Calculated properties

compound & system & functional & remark & result \\
\hline
RuO(acac)(ad) → Ru(acac)(ad) + O(ad) on ruthenium (0001) & acac: acetylacetonate & r²SCAN+rVV10//rev-vdW-DF2 & this method puts whole depositions too far uphill & reaction energy with each species adsorbed separately -0.20 eV \\
clean Mo(110) & reaction MoCl5 → MoCl4* + Cl* at a full inhibitor layer of CF3COOH (bound by CF3COOH → C2OF3* + O* + ½ H2; 3.9 per nm²), 1.54 nm² surface unit cell & optB88-vdW//r²SCAN+rVV10 & not checked against measurements; a product has no bond to the surface, and might desorb; the inhibitors move aside, over an unknown barrier & final-state energy with products adsorbed, relative to reactants at infinite separation -1.56 eV \\
the reaction Rh(acac)(CO)2* + H* → Rh(CO)2* + Hacac* on Rh(111) & Hacac: acetylacetone (enol), acac: acetylacetonate & r²SCAN+rVV10//rev-vdW-DF2 & this method puts whole depositions too far uphill; the slab's lower magnetic state isn't used & reaction energy with each species adsorbed separately 0.31 eV \\
isomerization of the cyclic adsorbate cyclo[C(CH2CH3)(O)CHCCHCH]* to ring-opened CH3CH2C(O)CHCCHCH* on Ir(211) & - & RPBE//rev-vdW-DF2 & not checked against measurements & reaction energy with each species adsorbed separately -0.77 eV \\
a-HfO2 (6.7 OH/nm²) & reaction OH* + toluidine → C7H8N* + H2O (toluidine = p-toluidine), 1.19 nm² surface unit cell & optB88-vdW//r²SCAN+rVV10 & not checked against measurements; one patch of a glass that a learned potential made & final-state energy with products adsorbed, relative to reactants at infinite separation -0.45 eV; ΔE_r for non-interacting reactants going to non-interacting products 0.47 eV; reaction energy from the separated reactants to the separated products, with the surface annealed 0.21 eV; energy cost of desorbing the volatile by-product 0.92 eV \\
a-SiO2 (4.1 OH/nm²) & reaction Si(OH)(OtBu)3 → C12H27O4Si* + H* (by O-H scission, opening one of the surface's Si-O bonds; Si(OH)(OtBu)3 = tris(tert-butoxy)(hydroxy)silane), 1.45 nm² surface unit cell & optB88-vdW//r²SCAN+rVV10 & not checked against measurements; one patch of a glass that a learned potential made; the slab has a lower form & reaction energy to the adsorbed products relative to the separated reactants (annealed surface) -1.84 eV \\